| formula | system | method | remark | result |
|---|---|---|---|---|
| amorphous InGaZnO_x (In/Ga/Zn molar ratio 3/1/2) | O atom (bonded to 2 In and 1 Ga at 1.81 to 2.14 Å), sample 6, generated by quenching, no defect introduced | HSE06 on r2SCAN geometries | such values missed their lab check; a learned potential made the glass | oxygen-17 quadrupolar coupling C_Q 5.45 MHz |
| amorphous In-Ga oxide (In:Ga = 3:1) | O atom (bonded to 3 In and 1 Ga at 1.82 to 2.34 Å), defect-free, quenched sample 3 | DFT-r2SCAN | such values missed their lab check; a learned potential made the glass | oxygen-17 quadrupolar coupling C_Q -1.82 MHz; EFG asymmetry parameter η 0.89 |
| a-InGaZnO4 cooled at a rate of 3 × 10¹² K/s | O atom (neighbours Ga at 1.94 Å (which has 5 O), Zn at 2.06 Å (4 O), In at 2.25 Å (5 O), In at 2.31 Å (5 O); 2.73 Å from the defect) at an O vacancy holding one H (charge +1; as H on metal; the missing O was bonded to 3 In and 1 Zn; nearest metals Zn at 2.0 Å, In at 2.0 Å, In at 2.7 Å, In at 3.1 Å and Ga at 3.3 Å) | HSE06 on r2SCAN geometries | such values missed their lab check; a learned potential made the glass | oxygen-17 quadrupolar coupling C_Q -3.08 MHz; EFG asymmetry parameter η 0.63 |
| amorphous InGaZnO_x (In/Ga/Zn molar ratio 4/1/1) | O atom (bonded to 1 In, 1 Ga and 1 Zn; 3.54 Å from the defect) at interstitial H (charge +1; as a hydroxyl; nearest metals In at 2.3 Å, In at 2.6 Å, Zn at 2.6 Å, In at 2.6 Å and In at 2.8 Å) | HSE06 on r2SCAN geometries | such values missed their lab check; a learned potential made the glass | oxygen-17 quadrupolar coupling C_Q 4.12 MHz |
| amorphous InGaZnO_x (In/Ga/Zn molar ratio 2/1/1) | O atom (bonded to 1 In, 1 Ga and 1 Zn; 3.27 Å from the defect) at interstitial H (charge +1; as a hydroxyl; nearest metals In at 2.6 Å, In at 2.7 Å, In at 2.7 Å, Zn at 2.8 Å and Ga at 3.2 Å) | LAK on r2SCAN geometries | such values missed their lab check; a learned potential made the glass | oxygen-17 quadrupolar coupling C_Q 5.57 MHz |
| amorphous In-Ga-Zn oxide (In:Ga:Zn = 2:2:1) | O atom (bonded to 2 In, 1 Ga and 1 Zn; 2.66 Å from the defect) at interstitial H (charge -1; as a hydroxyl; nearest metals Ga at 2.3 Å, Ga at 2.8 Å, In at 2.9 Å, Zn at 2.9 Å and In at 3.3 Å) | LAK on r2SCAN geometries | such values missed their lab check; a learned potential made the glass; metals trap two of the electrons, and in HSE06 such forms are almost never as stable as charge +1; includes a lasting rearrangement of the glass | oxygen-17 quadrupolar coupling C_Q 2.99 MHz |
| amorphous-phase In2O3 | O atom (bonded to 4 In; 3.33 Å from the defect) at interstitial H (charge -1; as H on metal; nearest metals In at 1.7 Å, In at 2.0 Å, In at 3.0 Å, In at 3.1 Å and In at 3.1 Å) | HSE06 on r2SCAN geometries | such values missed their lab check; a learned potential made the glass; usually not the lowest form at this charge; includes a lasting rearrangement of the glass | oxygen-17 quadrupolar coupling C_Q -3.78 MHz |
| amorphous In-Ga-Zn oxide (In:Ga:Zn = 3:1:1) | O atom (bonded to 3 Ga; 1.79 Å from the defect) at interstitial H (charge -1; as a hydroxyl; nearest metals Zn at 2.3 Å, Zn at 2.4 Å, Ga at 2.5 Å, Ga at 2.6 Å and In at 2.6 Å) | LAK on r2SCAN geometries | such values missed their lab check; a learned potential made the glass; it may ionize in a larger cell; metals trap two of the electrons, and in HSE06 such forms are almost never as stable as charge +1 | oxygen-17 quadrupolar coupling C_Q 4.28 MHz |
| amorphous InGaZnO_x (In/Ga/Zn molar ratio 1/2/1) | O atom (bonded to 1 In, 1 Ga and 1 Zn; 3.60 Å from the defect) at an O vacancy (charge +2; the missing O was bonded to 2 Ga and 1 Zn; nearest metals Zn at 2.2 Å, Ga at 2.3 Å, Ga at 2.3 Å, Ga at 3.0 Å and Ga at 3.2 Å) | LAK on r2SCAN geometries | such values missed their lab check; a learned potential made the glass | oxygen-17 quadrupolar coupling C_Q 3.98 MHz |
| amorphous InGaZnO_x (In/Ga/Zn molar ratio 2/3/1) | O atom (bonded to 2 In, 1 Ga and 1 Zn; 2.82 Å from the defect) at interstitial H (charge +1; as a hydroxyl; nearest metals Ga at 2.4 Å, In at 2.6 Å, In at 2.9 Å, Zn at 3.0 Å and Ga at 3.1 Å) | LAK on r2SCAN geometries | such values missed their lab check; a learned potential made the glass; includes a lasting rearrangement of the glass | oxygen-17 quadrupolar coupling C_Q 1.84 MHz |
| amorphous In-Zn oxide (In:Zn = 1:3) | O atom (bonded to 1 In and 3 Zn at 1.92 to 2.58 Å), defect-free, quenched sample 1 | HSE06 on r2SCAN geometries | such values missed their lab check; a learned potential made the glass | oxygen-17 quadrupolar coupling C_Q 4.24 MHz |
| amorphous-phase Ga2O3 | O atom (bonded to 3 Ga; 2.57 Å from the defect) at an O vacancy holding one H (charge -1; as H on metal; the missing O was bonded to 3 Ga; nearest metals Ga at 1.6 Å, Ga at 1.9 Å, Ga at 2.4 Å, Ga at 3.2 Å and Ga at 3.5 Å) | DFT-r2SCAN | such values missed their lab check; a learned potential made the glass; metals trap two of the electrons, and in HSE06 such forms are almost never as stable as charge +1 | oxygen-17 quadrupolar coupling C_Q 4.71 MHz; EFG asymmetry parameter η 0.68 |
| amorphous In-Zn-O with In:Zn = 1:1 | O atom (bonded to 2 In and 2 Zn; 3.40 Å from the defect) at interstitial H (charge -1; as a hydroxyl; nearest metals Zn at 2.4 Å, Zn at 2.6 Å, Zn at 2.7 Å, Zn at 2.7 Å and Zn at 2.9 Å) | HSE06 on r2SCAN geometries | such values missed their lab check; a learned potential made the glass; it may ionize in a larger cell; metals trap two of the electrons, and in HSE06 such forms are almost never as stable as charge +1; includes a lasting rearrangement of the glass; the sign means little, as η is near 1 | oxygen-17 quadrupolar coupling C_Q 2.66 MHz |
| amorphous In-Zn oxide (In:Zn = 5:1) | O atom (bonded to 3 In and 1 Zn; 2.85 Å from the defect) at an O vacancy holding two H (charge 0; as two H on metals; the missing O was bonded to 4 In and 1 Zn; nearest metals Zn at 1.7 Å, In at 2.4 Å, In at 2.6 Å, In at 2.7 Å and In at 2.7 Å) | DFT-r2SCAN | such values missed their lab check; a learned potential made the glass; the sign means little, as η is near 1 | oxygen-17 quadrupolar coupling C_Q 2.11 MHz; EFG asymmetry parameter η 0.95 |
| amorphous InGaZnO_x (In/Ga/Zn molar ratio 4/2/3) | O atom (bonded to 2 In, 1 Ga and 1 Zn at 1.87 to 2.30 Å), sample 6, generated by quenching, no defect introduced | r2SCAN with semicore states | such values missed their lab check; a learned potential made the glass | oxygen-17 quadrupolar coupling C_Q -2.02 MHz |
| amorphous In-Ga-Zn oxide (In:Ga:Zn = 5:1:3) | O atom (bonded to 3 In and 1 Zn; 2.56 Å from the defect) (the lower in coupling of 2 such) at interstitial H (charge -1; as H on metal; nearest metals In at 1.9 Å, In at 1.9 Å, In at 2.5 Å, In at 2.8 Å and Zn at 3.3 Å) | HSE06 on r2SCAN geometries | such values missed their lab check; a learned potential made the glass; usually not the lowest form at this charge | oxygen-17 quadrupolar coupling C_Q 1.26 MHz |
| amorphous InGaZnO_x (In/Ga/Zn molar ratio 1/1/4) | O atom (bonded to 2 In and 2 Zn; 2.98 Å from the defect) at interstitial H (charge +1; as a hydroxyl; nearest metals Zn at 2.3 Å, Ga at 2.5 Å, Zn at 2.5 Å, In at 2.6 Å and Zn at 2.9 Å) | DFT-r2SCAN | such values missed their lab check; a learned potential made the glass; includes a lasting rearrangement of the glass; the sign means little, as η is near 1 | oxygen-17 quadrupolar coupling C_Q -3.24 MHz; EFG asymmetry parameter η 0.92 |
| amorphous In-Ga-Zn oxide (In:Ga:Zn = 1:3:2) | O atom (bonded to 2 Ga and 1 Zn; 3.63 Å from the defect) at an O vacancy holding two H (charge +2; as one H on metal and a hydroxyl; the missing O was bonded to 2 In and 1 Ga; nearest metals Ga at 1.9 Å, In at 2.1 Å, In at 2.2 Å, Ga at 3.2 Å and Ga at 3.2 Å) | HSE06 on r2SCAN geometries | such values missed their lab check; a learned potential made the glass | oxygen-17 quadrupolar coupling C_Q 4.23 MHz |
| amorphous InGaZnO_x (In/Ga/Zn molar ratio 1/1/2) | O atom (bonded to 3 In and 1 Zn at 2.07 to 2.24 Å), sample 5, generated by quenching, no defect introduced | DFT-r2SCAN | such values missed their lab check; a learned potential made the glass | oxygen-17 quadrupolar coupling C_Q -2.60 MHz; EFG asymmetry parameter η 0.67 |
| amorphous In-Ga-O with In:Ga = 1:1 | O atom (bonded to 2 In and 1 Ga; 3.11 Å from the defect) at an O vacancy holding one H (charge +1; as H on metal; the missing O was bonded to 4 In; nearest metals In at 2.2 Å, In at 2.3 Å, In at 2.4 Å, In at 2.5 Å and In at 3.7 Å) | DFT-r2SCAN | such values missed their lab check; a learned potential made the glass | oxygen-17 quadrupolar coupling C_Q 6.04 MHz; EFG asymmetry parameter η 0.35 |
| amorphous In-Ga-Zn oxide (In:Ga:Zn = 1:4:1) | O atom (bonded to 2 In and 2 Zn; to 2 In and 1 Zn without the defect; 2.79 Å from the defect) at interstitial H (charge -1; as H on metal; nearest metals Ga at 1.6 Å, Zn at 2.5 Å, Ga at 2.7 Å, In at 2.9 Å and In at 3.3 Å) | DFT-r2SCAN | such values missed their lab check; a learned potential made the glass; usually not the lowest form at this charge; the sign means little, as η is near 1 | oxygen-17 quadrupolar coupling C_Q -3.65 MHz; EFG asymmetry parameter η 0.91 |
| amorphous In-Zn-O with In:Zn = 1:2 | O atom (bonded to 2 In and 1 Zn at 1.94 to 2.10 Å), sample 2, generated by quenching, no defect introduced | HSE06 on r2SCAN geometries | such values missed their lab check; a learned potential made the glass | oxygen-17 quadrupolar coupling C_Q -4.04 MHz |
| amorphous In-Ga-Zn oxide (In:Ga:Zn = 2:1:3) | O atom (bonded to 1 In, 1 Ga and 1 Zn; 3.30 Å from the defect) at an O vacancy holding one H (charge -1; as H on metal; the missing O was bonded to 1 In and 2 Zn; nearest metals Zn at 1.9 Å, Zn at 2.2 Å, In at 2.4 Å, In at 2.8 Å and Zn at 3.1 Å) | HSE06 on r2SCAN geometries | such values missed their lab check; a learned potential made the glass; it may ionize in a larger cell; metals trap two of the electrons, and in HSE06 such forms are almost never as stable as charge +1; the sign means little, as η is near 1 | oxygen-17 quadrupolar coupling C_Q 4.80 MHz |
| amorphous In-Ga-O with In:Ga = 2:1 | O atom (bonded to 2 In and 2 Ga at 1.84 to 2.59 Å), sample 2, generated by quenching, no defect introduced | r2SCAN with semicore states | such values missed their lab check; a learned potential made the glass | oxygen-17 quadrupolar coupling C_Q 4.02 MHz |